[DFT-r2SCAN] Ga5AlN6(10-10) surface (P31m), film thickness 4.8 Å (remark: doubtful: it includes the strain energy of another functional's geometry): surface energy = 2.02 J/m2
[MACE-MPA-0 (machine-learned potential)] Zn2SeTe (P3m1), (11-20) surface, 8.3 Å film: surface energy = 0.17 J/m2
[WC] Ti2N2O (Cmc21), (010) surface, 12.0 Å film (remark: doubtful: it includes the strain energy of another functional's geometry): surface energy = 1.45 J/m2
[DFT-PBE] rock-salt BaS(110) surface, film thickness 13.3 Å (remark: doubtful: it includes the strain energy of another functional's geometry): surface energy = 0.67 J/m2
[DFT-PBE] PdPt5Ge3 (Amm2), (010) surface, 5.8 Å film (remark: doubtful: it includes the strain energy of another functional's geometry): surface energy = 1.32 J/m2
[DFT-PBE] ordered Sn0.5Ge0.5O2(001) surface (P-42_1m), film thickness 12.2 Å (remark: doubtful: it includes the strain energy of another functional's geometry): surface energy = 2.07 J/m2
[DFT-PBEsol] NiAs-type CrSb(11-20) surface, film thickness 4.0 Å (remark: doubtful: it includes the strain energy of another functional's geometry): surface energy = 0.99 J/m2
[PBE+D4] ordered AlP0.5As0.5(11-20) surface (P3m1), film thickness 7.8 Å (remark: doubtful: it includes the strain energy of another functional's geometry): surface energy = 0.94 J/m2